With HSE06+BSE, we obtain for MgZnO2 (P-6m2) (at 2 GPa) a refractive index at 589 nm with excitons of 1.980. With r²SCAN+D3(BJ)-ATM, we obtain for SrGeAs2O8 (No. 12) a mean electron effective mass of 0.45 m_e. With AM05, we obtain for Rb2NaCaF6 (No. 225) (at 12 GPa) (remark: without LO-TO splitting) a highest zone-center phonon frequency of 563 cm-1. With DFT-r2SCAN, we obtain for ScAlN2 (No. 115) a lowest optical phonon at the zone centre (negative if imaginary) of 280.7 cm⁻¹, a mean lattice thermal conductivity at 300 K of 91.87 W/(m K), a lattice thermal conductivity across the c axis at 300 K of 106.2 W/(m K), a lattice thermal conductivity along the c axis at 300 K of 63.15 W/(m K) and a mean lattice thermal conductivity at 300 K with a single isotope of each element of 91.94 W/(m K). Calculations on Ba3Ga3Ge2SbO14 (P321) with SG4 yield a mean electron effective mass of 0.38 m_e. Calculations on ScZn3 (No. 194) with rMS-RPBEl yield a calculated band gap of 0.00 eV. With DFT-r2SCAN, we obtain for InAl3AsSb3 (R3m) a volume of 29.1 Å³/atom. With SevenNet-l3i5+D3(BJ) (machine-learned potential), we obtain for BaSrCa2Sn2 (No. 31) a volume of 35.5 Å³/atom. Calculations on Li5Pt (No. 123) with DFT-r2SCAN yield a lowest optical phonon at the zone centre (negative if imaginary) of 91.18 cm⁻¹. Calculations on tetragonal scheelite LuNbO4 with DFT-r2SCAN (remark: doubtful) yield a mean electron effective mass of 2.30 m_e. With PET-MAD-S 1.6 (machine-learned potential), we obtain for Hf8Rh2AgAu (I4/mmm) (-1% biaxial strain in the (110) plane) (remark: without LO-TO splitting) a highest zone-center phonon frequency of 167 cm-1. Calculations on LuSbO4 (No. 13) (constrained to the LuBiO4 lattice) with DFT-PBEsol yield a lowest optical phonon at the zone centre (negative if imaginary) of 38.05 cm⁻¹.